Simulation summary

Calculations on the reaction O-H* + MoO2Br2 → O-MoOBr2(OH)* on amorphous SiO2 with 4.1 OH/nm² (1.45 nm² supercell, gas pressure 10 Pa) with transition-state theory on r2SCAN+rVV10 (remark: this method missed its lab check on sticking probabilities; one patch of a glass that a learned potential made; the slab has a lower form; with estimated vibrations) yield a log₁₀ of the Arrhenius prefactor for the surface reaction starting from the adsorbed state, in s⁻¹, at 250 °C of 12.6 and a log10[k(250 °C)/s⁻¹] for the adsorbed precursor state reacting of 8.1.
Calculations on the reaction HfCp(NMe2)3 → Hf(C5H5)(NMe2)2* + NMe2* (HfCp(NMe2)3 = (cyclopentadienyl)tris(dimethylamido)hafnium) at a full inhibitor layer of methanethiol (bound by MeSH → CH3S* + ½ H2; 8.1 per nm²) on clean (110) facet of W (1.48 nm² supercell, gas pressure 10 Pa) with transition-state theory on r2SCAN+rVV10 (remark: not checked against measurements; a surface atom is drawn up, over an unknown barrier; from a constrained structure, not a true saddle; with estimated vibrations) yield a log₁₀ of the Arrhenius prefactor for the surface reaction starting from the adsorbed state, in s⁻¹, at 250 °C of 8.2 and a log10[k(250 °C)/s⁻¹] for the adsorbed precursor state reacting of -46.7.
Calculations on the reaction N-H* + Ru(EtCp)2 → N-Ru(EtCp)* + EtCpH (Ru(EtCp)2 = bis(ethylcyclopentadienyl)ruthenium) at a full inhibitor layer of butyltrihydroxysilane (bound by Si(nBu)(OH)3 + NH2* → SiC4H11O3* + NH3; 3.4 per nm²), less one molecule per cell, on amorphous Si3N4 with 4.3 NH2 and 4.3 NH per nm² (1.16 nm² cell, gas at 10 Pa) with transition-state theory on r2SCAN+rVV10 (remark: not checked against measurements; an unconfirmed saddle; its edge-sharing tetrahedra may be unusually reactive; one patch of a glass that a learned potential made; the reference layer relaxed to a lower form; the slab has a lower form; with estimated vibrations) yield a log₁₀ of the Arrhenius prefactor for the surface reaction starting from the adsorbed state, in s⁻¹, at 250 °C of 12.9 and a log10[k(250 °C)/s⁻¹] for the adsorbed precursor state reacting of -20.4.
With transition-state theory on r2SCAN+rVV10, we obtain for the reaction Hf(NMe2)4 → Hf(NMe2)3* + NMe2* (Hf(NMe2)4 = tetrakis(dimethylamido)hafnium) at a full inhibitor layer of butanoic acid (bound by nPrCOOH → C4H7O2* + ½ H2; 6.3 per nm²) on clean (0001) facet of Ru (1.57 nm² supercell, gas pressure 10 Pa) (remark: not checked against measurements; a structure isn't fully relaxed; a surface atom is drawn up, over an unknown barrier; from a constrained structure, not a true saddle; the inhibitors move aside, over an unknown barrier; with estimated vibrations) a log₁₀ of the Arrhenius prefactor for the surface reaction starting from the adsorbed state, in s⁻¹, at 250 °C of 8.6 and a log10[k(250 °C)/s⁻¹] for the adsorbed precursor state reacting of -62.1.
Calculations on the reaction MoCl5 → MoCl4* + Cl* at a full inhibitor layer of butylsilane (bound by SiH3(nBu) + H* → SiC4H11* + H2; 2.7 per nm²) on amorphous Al2O3 with 7.2 OH/nm² (1.11 nm² supercell, gas pressure 10 Pa) with transition-state theory on r2SCAN+rVV10 (remark: not checked against measurements; an unconfirmed saddle; one patch of a glass that a learned potential made; the slab has a lower form; with estimated vibrations) yield a log₁₀ of the Arrhenius prefactor for the surface reaction starting from the adsorbed state, in s⁻¹, at 400 °C of 12.4 and a log10[k(400 °C)/s⁻¹] for the adsorbed precursor state reacting of 4.2.